* wurtzite-type GaN with yttrium substituted on 33.3% of the cation sites, (0001) film, +2% biaxial strain, one Ga₃₂Y₁₆N₄₈ SQS, single-domain: r2SCAN (remark: not checked against measurements) e33 2.10 C/m², e31 -0.52 C/m², e15 -0.21 C/m², thin-film piezoelectric stress constant e31,f (clamped) -1.62 C/m²
* fluorinated anatase TiO2(101), with 10.3 F per nm², top Ti atom (originally bonded to 4 O and 2 F) carrying 4 CH3 (the surface has 4 F fewer), 1.16 nm² cell: r2SCAN+rVV10 (remark: a state may be metastable) Ti Bader charge 1.99 e, total ligand charge by Bader partitioning -1.67 e, Δz of the Ti atom (positive outward) 1.82 angstrom, shortest Ti–surface bond length 1.97 angstrom, residual coordination number of the Ti atom to the surface 1
* bare, unpassivated (110) RuAl, C atom (bonded to H, C and 2 Co) of intact adsorbed dicobalt hexacarbonyl tert-butylacetylene, adsorption density 1.00 nm⁻²: RPBE ΔSCF on r2SCAN+rVV10 geometries (remark: its lab check passed, but had no case like this; at best metastable, as a reacted form is lower) C 1s core-level binding energy relative to EF (calibrated against one experimental peak) 283.52 eV
* 4H-silicon carbide (P6₃mc), zirconium substituting for carbon, 4H polytype, C k site, charge state +2, Zr relaxed off-site, free-carrier scattering neglected, defect concentration 1×10²⁰ cm⁻³, directionally averaged: r2SCAN + T-matrix and Boltzmann transport (remark: this method missed its lab check on dopants that give free carriers; the defect's scattering is probably a little low) phonon thermal conductivity degradation (T = 300 K) 74 %, excess thermal resistivity at 300 K 6.6 m K/kW
* H-covered Si(100)-(2×1) at 1 ML (one H per dimer atom), reaction Si-H* + B2H6 → Si-B2H5* + H2 (ligand exchange on a hydrogen-ended surface), cell cross-section 1.18 nm² parallel to the surface: transition-state theory on ωB97M-V//r2SCAN+rVV10 (remark: not checked against measurements; other bonds change too) log10(k/s⁻¹) from the adsorbed state at 300 °C -0.3, log10(k/s⁻¹) from the adsorbed state at 400 °C 1.6
* orthorhombic titanium disilicide (Fddd), V_Ti–F complex, F coordinated by 1 Si and 1 Ti: RPBE on rescaled r2SCAN geometries (remark: not checked against measurements) binding energy of interstitial fluorine to the vacancy excluding ZPE (positive for attraction) 1.82 eV, zero-point-corrected vacancy binding energy E_bind of interstitial F (ZPE from r2SCAN, positive when binding is favorable) 1.82 eV
* dissociation of adsorbed SiHF₂ into adsorbed SiHF and F on Mo(111): harmonic transition-state theory on r2SCAN+rVV10//rev-vdW-DF2 (remark: the same calculation in rev-vdW-DF2 missed its lab check on barriers) log10(kf/s⁻¹) at 200 °C 8.1, log10(kf/s⁻¹) at 300 °C 9.0, log10(kf/s⁻¹) at 400 °C 9.7, log10 kb (s⁻¹ per site, unit coverages) at 300 °C 8.3
* InGaZnO4 (P2/m), interstitial O, with its cations ordered, in its lowest form at each charge: HSE06 (remark: the supercell may bias an open shell's anisotropy; not checked against measurements) P_min (q = +1, EF at VBM), lowest principal value of the elastic dipole tensor Pij (P > 0 for expansion) 6.4 eV, middle eigenvalue of the elastic dipole tensor, charge state +1, EF at the valence band maximum (positive for lattice expansion) 9.7 eV, highest elastic dipole principal value for the defect with charge +1, Fermi level at the top of the valence band (expansion positive) 23.6 eV
* hexagonal carbon (P6₃/mmc), graphitic lattice, stretched along [0001], otherwise stress-free: optB88-vdW true stress at 11.9% elongation 2.26 GPa, true stress at 12.5% elongation 2.29 GPa, true stress at 13.1% elongation 2.31 GPa, true stress at 13.8% elongation 2.34 GPa, true stress at 15% elongation 2.36 GPa, true stress at 17.5% elongation 2.36 GPa
* 5-layer stack of MoS2 in AbA BcB CaC AbA CaC stacking, stacking notation starts at the bottom, capitals mark anions: LDA (remark: not checked against measurements) electrostatic potential offset of layer 2 relative to layer 1 (averaged over each layer's atoms, layers labelled from the bottom) -68.8 mV, electrostatic potential offset of layer 3 relative to layer 2 (averaged over each layer's atoms, layers labelled from the bottom) -82.8 mV, electrostatic potential offset of layer 4 relative to layer 3 (averaged over each layer's atoms, layers labelled from the bottom) -79.9 mV, electrostatic potential offset of layer 5 relative to layer 4 (averaged over each layer's atoms, layers labelled from the bottom) 66.4 mV
* substoichiometric polar Pca2_1 Hf₀.₇₅Zr₀.₂₅O₂ with uncompensated oxygen vacancies occupying 4.69% of the O sublattice, σ = 0, Hf₂₄Zr₈O₆₁ SQS (one configuration), monodomain, direction 1 = longest axis, direction 3 = +P defined from the fluorite structure: PBEsol (remark: not checked against measurements) second-order elastic constant C44 85 GPa, second-order elastic constant C55 86 GPa, second-order elastic constant C66 125 GPa
* gas-phase reaction IrCl3 + NH3 → IrCl2(NH2) + HCl: transition-state theory on PBE0-D3(BJ) (remark: not checked against measurements; the products need a change of spin; the barrier from the reactants' complex may be much higher) log10 of the pseudo-first-order rate constant in s⁻¹ at 100 Pa of co-reactant and 200 °C 2.1, log10 of the pseudo-first-order rate constant in s⁻¹ at 100 Pa of co-reactant and 300 °C 2.3, log10 of the pseudo-first-order rate constant in s⁻¹ at 100 Pa of co-reactant and 400 °C 2.4
* α-aluminum oxide (R3̄c), native oxygen interstitial neighboring a native oxygen interstitial, defect charge of 0: r2SCAN (remark: such values missed their lab check) initial-state O 1s core-level binding-energy shift relative to the perfect crystal, averaged over 2 atoms 1.3 Å from the defect center 1.38 eV, initial-state O 1s core-level binding-energy shift relative to the perfect crystal, averaged over 2 atoms 1.6 Å from the defect center 1.42 eV, initial-state O 1s core-level binding-energy shift relative to the perfect crystal, averaged over 2 atoms 2.6 Å from the defect center -0.55 eV, initial-state O 1s core-level binding-energy shift relative to the perfect crystal, averaged over 2 atoms 3.2 Å from the defect center -0.21 eV, initial-state O 1s core-level binding-energy shift relative to the perfect crystal, averaged over 2 atoms 3.8 Å from the defect center -0.28 eV
* Cl on O's site in amorphous In-Zn oxide (In:Zn = 1:3), at an O site originally bonded to Zn at 1.92 Å, Zn at 1.96 Å, Zn at 1.99 Å, Zn at 2.02 Å, Fermi level at the conduction band minimum, against ½Cl2 and ½O2: DD-PBE0 (remark: a learned potential made the glass; not checked against measurements; one site in one model; includes a lasting rearrangement of the glass) formation energy of the defect in the +1 charge state 0.83 eV
* amorphous-phase Al₂SiO₅, reaction Si-O + HF → Si-F + H-O of one molecule with one Si-O bond, at one 1.58 Å bond picked for a low transition state, with the attacked Si bonded to 4 O, and the leaving O to 1 Si and 1 Al at an angle of 142° to the bond, in the product: r2SCAN+rVV10 (remark: a learned potential made the glass; other bonds change too; the attacked bond doesn't fully break) net atomic charge on the attacked Si (Bader) 3.25 e, partial charge (Bader) on the leaving O -1.55 e, Bader effective charge of the F atom originating from the molecule -0.89 e, q_Bader(transferred H) 0.69 e
* 2H-aluminum nitride, molybdenum substituting for aluminum, charge state +3, free-carrier scattering neglected, defect concentration 1 × 10²⁰ cm⁻³, directionally averaged: r2SCAN + T-matrix and Boltzmann transport (remark: this method missed its lab check on dopants that give free carriers; the defect's scattering is probably a little low) phonon thermal conductivity degradation (T = 300 K) 65 %, excess thermal resistivity at 300 K 5.4 m K/kW
* gas-phase dissociative ionization e⁻ + MeNO2 → NO2⁺ + CH3 + 2 e⁻, parent molecule: nitromethane: r2SCAN-D4//ωB97X-D3(BJ) thermodynamic threshold energy at 0 K 11.88 eV
* zinc blende GaN with Ca on 12.5% of the cation sites and Si on 12.5% of the cation sites, stress-free, one quasi-random Ga36Ca6Si6N48 cell: LDA (remark: not checked against measurements) lattice constant a 4.499 angstrom
* an isolated pair of neutral Ga and Lu atoms, lowest electronic state found, positive if the Lu end is positive: scalar-relativistic r2SCAN dipole moment at a separation of 0.35 Å -0.24 D, dipole moment at a separation of 0.4 Å 2.88 D, dipole moment at a separation of 0.45 Å 2.25 D, dipole moment at a separation of 0.5 Å 1.59 D, dipole moment at a separation of 0.6 Å 2.85 D, dipole moment at a separation of 0.7 Å 4.47 D
* zincblende gallium arsenide (F4̄3m), germanium hopping between interstitial positions, path: the lowest for long-range travel, charge +2: r2SCAN (remark: this method missed its lab check) lowest eigenvalue of the saddle-point elastic dipole tensor relative to the orientation-averaged ground state (positive for lattice expansion) -0.9 eV, intermediate principal value of the saddle-point elastic dipole tensor relative to the orientation-averaged ground state (positive = expansive) 2.2 eV, ΔP_max, largest principal elastic dipole of the transition state after subtracting the orientation-averaged ground-state dipole (positive for dilatation of the crystal) 11.2 eV
* splitting of chemisorbed SiFCH₃ into adsorbed SiCH₃ and a fluorine adatom on Si-terminated MoSi₂(112) with the tetragonal structure: harmonic transition-state theory on optB88-vdW//rev-vdW-DF2 (remark: the same calculation in rev-vdW-DF2 missed its lab check on barriers) log10(kf/s⁻¹) at 200 °C 5.2, log10(kf/s⁻¹) at 300 °C 6.5, log10(kf/s⁻¹) at 400 °C 7.4
* Co(0001) (clean) vs. a-SiO₂ (4.1 OH nm⁻²), initial uptake of tricarbonyl(trimethylenemethane)ruthenium after the inhibitor ethanol (100 Pa; a full layer wherever it stays), partial pressure of the precursor: 10 Pa: transition-state theory on rev-vdW-DF2//r2SCAN+rVV10 (no better than guessing on published processes) (remark: this method missed its lab check on sticking probabilities; first steps on ideal surfaces, not a film's selectivity; one patch of a glass that a learned potential made; the reference surface relaxed to a lower form; the slab has a lower form; this approach missed its lab check on selectivity; uptake on Co(0001) is rough) base-10 logarithm of the uptake rate on Co(0001) relative to SiO₂ at 150 °C -10.7
* bare (1̄11) surface of monoclinic ZrO₂, Si atom (in Cl2HSi; bonded to H and 2 Cl, and to O of the surface) of reacted SiHCl3 (split into Cl2HSi (on O and Zr) and Cl (on Zr)), adsorption density 0.75 nm⁻²: HSE06 ΔSCF on r2SCAN+rVV10 geometries (remark: not checked against measurements; other products may be lower) ΔEb(Si 2p3/2) relative to the Si site with bonds to H and 3 Cl in an isolated SiHCl₃ molecule -1.30 eV
* α-AlF₃(011̄2), six-coordinated site, ligand transfer F* + BCl3 → Cl* + BFCl2, which hands Cl to a top Al atom (originally bonded to 6 F; already with 2 Cl in place of as many F), simulation cell with a 1.92 nm² cross-section parallel to the surface: RPBE//r2SCAN+rVV10 (remark: not checked against measurements) initial-state adsorption energy E_ads (negative values indicate binding) 0.17 eV, reaction energy from the separated reactants to the adsorbed products, before desorption 2.03 eV
* the reaction cyclo[CCHCHCHCH]* → CHCHCHCHC* on Ru(0001): rev-vdW-DF2 carbon–carbon distance in the transition structure (bond being broken) 1.95 angstrom, TS imaginary mode frequency with a frozen slab (absolute value) 394 cm⁻¹, transition-state net Bader charge of the adsorbate -0.69 e, ZPE correction to the forward barrier -0.06 eV
* N on O's site in amorphous In-Ga-Zn oxide (In:Ga:Zn = 1:2:1), at an O site originally bonded to Ga at 1.84 Å, Zn at 1.92 Å, In at 2.10 Å: HSE06 (relaxed in HSE06) (remark: a learned potential made the glass; not checked against measurements, and a related check on crystals missed; the RPA puts such levels lower in energy; one site in one model; includes a lasting rearrangement of the glass) (+1/−1) level's depth below the conduction band minimum 1.12 eV
* α-quartz SiO₂(0001) with a geminal silanol density of 9.7 nm⁻², etch step (*O)SiF3 + COF2(g) → *OCOF + SiF4(g) (COF2 breaking the last Si-O back bond; once the site has reacted with 1 HF), computational cell spanning 1.44 nm² in the surface plane: HSE06-D3(BJ)//r2SCAN+rVV10 vacuum-referenced energy of the slab's lowest unoccupied state after reaction and desorption of any volatile product -1.68 eV
* Ti-doped tetragonal HfO₂ (P42/nmc) with 9.38% of the cation sites substituted, stress-free, Hf₂₉Ti₃O₆₄ SQS supercell, one configuration: HSE06 on r2SCAN+rVV10 geometries (remark: not checked against measurements; the tetragonal cell is distorted, and is tetragonal only on average) theoretical electronic band gap (counting any defect levels) 5.2 eV
* Si(CH3)3 adsorbed on Co(0001): RPBE//rev-vdW-DF2 (remark: the same calculation in rev-vdW-DF2 missed its lab check) energy of formation from CH₄(g), SiH₄(g) and H₂(g) 1.15 eV
* δ-Ni₅Ga₃, a < b setting: PBEsol (remark: not checked against measurements) ballistic conductance per unit area across the (111) plane 0.587 ×10¹⁵ S/m², ballistic conductance per area, mean over all planes 0.583 ×10¹⁵ S/m²
* bare (110) face of tungsten, reaction [I]* + Hf(NMe2)4 → NMe2* + [I]Hf(NMe2)3 (Hf(NMe2)4 = tetrakis(dimethylamido)hafnium) at a full inhibitor layer of iodoethane (bound by EtI → C2H4* + I* + ½ H2; 2.7 per nm²), less one molecule per cell,, cell footprint 1.48 nm²: optB88-vdW//r2SCAN+rVV10 (remark: not checked against measurements; the reference layer relaxed to a lower form) reaction energy from the separated reactants to the adsorbed products -1.10 eV, reaction energy from the separated reactants to the separated products -0.17 eV
* the aqueous cleavage of the B-O bond of B(OH)2-OB(OH)2 (a cluster model of B2O3) by water, 3 further explicit waters, in pure water, associative path: PBE0-D3(BJ)/SMD//B3LYP-D4 (remark: this method missed its lab check) Gibbs free energy of the reactant complex relative to the separated reactants at 25 °C 6.5 kJ/mol, ΔG_TS1 relative to the sum of the isolated reactants (B–O bond making, T = 25 °C) 41.5 kJ/mol, Gibbs free energy of the first intermediate (adduct) relative to the separated reactants at 25 °C 31.4 kJ/mol, relative Gibbs energy of the adduct INT2 (25 °C, separated reactants as zero) 40.7 kJ/mol, G_rel of the 3rd intermediate (adduct, T = 25 °C, zero at isolated reactants) 45.9 kJ/mol, ΔG‡ of TS4 (B–O bond scission) measured from the separated reactants at 25 °C 47.9 kJ/mol